Simulation summary

LDA (VWN) predicts that L12 AuAg₃ (Pm3̄m, #221) (remark: doubtful) has a density of states within about 0.2 eV of the Fermi energy of 0.278 states/eV per atom.